When In6PbTe2 (I4mm) is calculated with r²SCAN, the magnetization M is 0.0 μ_B/atom.
When LaMoBO6 (P21) is calculated with HSE, the magnetization M is 0.0 μ_B/atom.
We ran r²SCAN+rVV10 on NaGaI3Br (P2_1/c) and found that its magnetization M is 0.0 μ_B/atom.
We ran r²SCAN+D4 on Ge2Cl (P-3m1) and found that its magnetization M is 0.0 μ_B/atom.
When GaTeI (P-3m1) is calculated with r²SCAN+D4, the magnetization M is 0.0 μ_B/atom.
When Ba2Au5Al5 (Amm2) is calculated with r²SCAN, the magnetization M is 0.0 μ_B/atom.
When ThCo2Si2 (I4/mmm) is calculated with r²SCAN, the magnetization M is 0.3 μ_B/atom.
When K2TeOF4 (Cmcm) is calculated with r²SCAN, the magnetization M is 0.0 μ_B/atom.
When Na2Ag2Br3Cl (P4/mmm) is calculated with GGA-PBEsol, the magnetization M is 0.0 μ_B/atom.
We ran r²SCAN on FeRhIr4 (Cmmm) and found that its magnetization M is 0.0 μ_B/atom.
When RbClF6 (R-3) is calculated with r²SCAN+rVV10, the magnetization M is 0.0 μ_B/atom.
We ran r²SCAN on Ca5Ag2Cd (I4/mcm) and found that its magnetization M is 0.0 μ_B/atom.
We ran r²SCAN on CsAgF4 (I-4m2) and found that its magnetization M is 0.0 μ_B/atom.
We ran GGA-PBEsol on NaScIrH6 (F-43m) and found that its magnetization M is 0.0 μ_B/atom.
When Rh2B3 (P6_3/mmc) is calculated with r²SCAN, the magnetization M is 0.0 μ_B/atom.
We ran r²SCAN on Rb3MoN3 (Cmcm) and found that its magnetization M is 0.3 μ_B/atom.